Q: What does DFT-r2SCAN give for RbNpWO6 [Imma]?
A: The magnitude of the Np spin magnetic moment with spin-orbit coupling is 1.63 Bohr magnetons and the total spin moment M_spin with spin–orbit coupling (SOC) is 1.87 μB per formula unit.

Q: What does DFT-r2SCAN give for WBi14O24 [I4/m]?
A: The magnitude of the W spin magnetic moment with spin-orbit coupling is 0.23 Bohr magnetons.

Task: estimate the r2SCAN+rVV10 result for NpIn2RbI6 [R3].
Answer: magnitude of the Np spin magnetic moment with spin-orbit coupling 3.72 Bohr magnetons and total spin moment M_spin with spin–orbit coupling (SOC) 3.89 μB per formula unit

Task: estimate the DFT-r2SCAN result for Fe3Rh2Pt [P4/mmm].
Answer: magnitude of the Fe spin magnetic moment with spin-orbit coupling 3.34 Bohr magnetons

Task: estimate the r2SCAN+U result for Cr2Ra2FrF11 [I4/mmm].
Answer: magnitude of the Cr spin magnetic moment with spin-orbit coupling 2.40 Bohr magnetons

Task: estimate the r2SCAN+rVV10 result for OsBr6Cl [C2/c].
Answer: magnitude of the Os spin magnetic moment with spin-orbit coupling 1.39 Bohr magnetons

Q: What does DFT-r2SCAN give for Ti2VPt [Ama2]?
A: The magnitude of the V spin magnetic moment with spin-orbit coupling is 1.00 Bohr magnetons.

Task: estimate the r2SCAN+U result for Ba4Mn3CmO12 [C2/m].
Answer: magnitude of the Mn spin magnetic moment with spin-orbit coupling 2.57 Bohr magnetons and size of the spin moment μ_S per curium atom with spin-orbit interaction included 5.19 Bohr magnetons

Task: estimate the DFT-r2SCAN result for Sn3FeCa [I4mm].
Answer: magnitude of the Fe spin magnetic moment with spin-orbit coupling 2.22 Bohr magnetons and total spin moment M_spin with spin–orbit coupling (SOC) 1.80 μB per formula unit

Task: estimate the r2SCAN+U+rVV10 result for Fr2MoCl6 [Fm-3m].
Answer: magnitude of the Mo spin magnetic moment with spin-orbit coupling 1.45 Bohr magnetons and total spin moment M_spin with spin–orbit coupling (SOC) 2.00 μB per formula unit

Task: estimate the r2SCAN+U result for WMnMg2O6 [R3].
Answer: magnitude of the Mn spin magnetic moment with spin-orbit coupling 4.09 Bohr magnetons

Q: What does r2SCAN+rVV10 give for Cs2NaGdI6 [Fm-3m]?
A: The magnitude of the Gd spin magnetic moment with spin-orbit coupling is 6.97 Bohr magnetons and the total spin moment M_spin with spin–orbit coupling (SOC) is 6.98 μB per formula unit.

Task: estimate the DFT-r2SCAN result for OsLa6O12 [R-3].
Answer: magnitude of the Os spin magnetic moment with spin-orbit coupling 0.85 Bohr magnetons and total spin moment M_spin with spin–orbit coupling (SOC) 1.90 μB per formula unit

Q: What does r2SCAN+U+rVV10 give for Cs3HgMn2Cl9 [R-3m]?
A: The magnitude of the Mn spin magnetic moment with spin-orbit coupling is 4.47 Bohr magnetons.

Task: estimate the DFT-r2SCAN result for Sn2MnCuSe5 [Cmc21].
Answer: magnitude of the Mn spin magnetic moment with spin-orbit coupling 3.71 Bohr magnetons and total spin moment M_spin with spin–orbit coupling (SOC) 3.09 μB per formula unit

Task: estimate the DFT-r2SCAN result for Ga2CoZr3Hf3 [P-62m].
Answer: magnitude of the Co spin magnetic moment with spin-orbit coupling 0.17 Bohr magnetons and total spin moment M_spin with spin–orbit coupling (SOC) 1.10 μB per formula unit

Task: estimate the r2SCAN+U result for Mn2TeO6 [P42/mnm].
Answer: magnitude of the Mn spin magnetic moment with spin-orbit coupling 3.42 Bohr magnetons

Task: estimate the r2SCAN+U+rVV10 result for Cu2KTeCl8 [P-1].
Answer: magnitude of the Cu spin magnetic moment with spin-orbit coupling 0.31 Bohr magnetons

Task: estimate the r2SCAN+U result for UCa2Na3O6 [C2/m].
Answer: magnitude of the U spin magnetic moment with spin-orbit coupling 0.84 Bohr magnetons and total spin moment M_spin with spin–orbit coupling (SOC) 0.95 μB per formula unit

Q: What does DFT-r2SCAN give for Au3Ni [P4/mmm]?
A: The magnitude of the Ni spin magnetic moment with spin-orbit coupling is 0.57 Bohr magnetons.

Q: What does DFT-r2SCAN give for TiCoPt2 [I4/mmm]?
A: The magnitude of the Ti spin magnetic moment with spin-orbit coupling is 0.22 Bohr magnetons, the magnitude of the Co spin magnetic moment with spin-orbit coupling is 1.93 Bohr magnetons and the total spin moment M_spin with spin–orbit coupling (SOC) is 1.78 μB per formula unit.

Q: What does DFT-r2SCAN give for KPuO6As [P-1]?
A: The magnitude of the Pu spin magnetic moment with spin-orbit coupling is 1.50 Bohr magnetons and the total spin moment M_spin with spin–orbit coupling (SOC) is 1.85 μB per formula unit.

Q: What does DFT-r2SCAN give for HfMgSc3 [P21/m]?
A: The magnitude of the Hf spin magnetic moment with spin-orbit coupling is 0.23 Bohr magnetons.

Task: estimate the DFT-r2SCAN result for VPa3Ba4O12 [Im-3m].
Answer: magnitude of the Pa spin magnetic moment with spin-orbit coupling 0.24 Bohr magnetons, magnitude of the V spin magnetic moment with spin-orbit coupling 2.20 Bohr magnetons and total spin moment M_spin with spin–orbit coupling (SOC) 3.88 μB per formula unit

Task: estimate the DFT-r2SCAN result for ZnIr4Hf2Sc [R-3m].
Answer: magnitude of the Ir spin magnetic moment with spin-orbit coupling 0.17 Bohr magnetons and total spin moment M_spin with spin–orbit coupling (SOC) 0.60 μB per formula unit

Q: What does r2SCAN+U+rVV10 give for CrPb2NaCl8 [P2/m]?
A: The magnitude of the Cr spin magnetic moment with spin-orbit coupling is 2.75 Bohr magnetons.

Q: What does DFT-r2SCAN give for Pt3PdMn2 [Pmc21]?
A: The magnitude of the Mn spin magnetic moment with spin-orbit coupling is 4.05 Bohr magnetons.

Task: estimate the r2SCAN+rVV10 result for CdIn2NpCl8 [P2/m].
Answer: magnitude of the Np spin magnetic moment with spin-orbit coupling 2.75 Bohr magnetons

Q: What does DFT-r2SCAN give for CmP3O9·3H2O [P-6]?
A: The size of the spin moment μ_S per curium atom with spin-orbit interaction included is 6.40 Bohr magnetons and the total spin moment M_spin with spin–orbit coupling (SOC) is 6.84 μB per formula unit.

Task: estimate the r2SCAN+rVV10 result for EuI2F [P63/mmc].
Answer: magnitude of the Eu spin magnetic moment with spin-orbit coupling 6.27 Bohr magnetons, magnitude of the I spin magnetic moment with spin-orbit coupling 0.09 Bohr magnetons and total spin moment M_spin with spin–orbit coupling (SOC) 6.27 μB per formula unit

Q: What does DFT-r2SCAN give for HfPd2Zn3 [P4mm]?
A: The magnitude of the Hf spin magnetic moment with spin-orbit coupling is 0.23 Bohr magnetons and the total spin moment M_spin with spin–orbit coupling (SOC) is 0.48 μB per formula unit.

Q: What does DFT-r2SCAN give for Pu2ThN4 [Cmcm]?
A: The magnitude of the Pu spin magnetic moment with spin-orbit coupling is 3.40 Bohr magnetons, the magnitude of the N spin magnetic moment with spin-orbit coupling is 0.14 Bohr magnetons and the total spin moment M_spin with spin–orbit coupling (SOC) is 7.72 μB per formula unit.